At the r²SCAN level, SnO2 (P42/mnm) with Se on 2.08% of the O sites (1.1×10²¹ cm⁻³) (periodic array of neutral dopants, at the undoped r2SCAN lattice, a competing form, site symmetry mm2) (remark: not checked against measurements) shows an energy relative to the preferred form with site symmetry m of 0.23 eV, a mean Se nearest-neighbour bond length of 2.364 Å, a shortest distance from Se to an atom in its first coordination shell of 2.337 Å, a largest distance from Se to a nearest neighbor of 2.377 Å and a Se offset from the regular lattice position of 0.10 Å.
According to r²SCAN, β-Ga2O3:Nb (C2/m) with [Nb] = 3.2×10²¹ cm⁻³ (8.33% of the Ga sites) (periodic array of neutral dopants, site beside 6 O, at the undoped r2SCAN lattice, a competing form, moved to the site beside 4 O, site symmetry m) (remark: not checked against measurements) has an energy relative to the preferred form with site symmetry m of 0.95 eV, a mean Nb nearest-neighbour bond length of 1.966 Å, a shortest distance from Nb to an atom in its first coordination shell of 1.881 Å, a largest distance from Nb to a nearest neighbor of 2.026 Å, a Nb offset from the regular lattice position of 0.27 Å and a total moment μ_tot per dopant of 1.63 μ_B.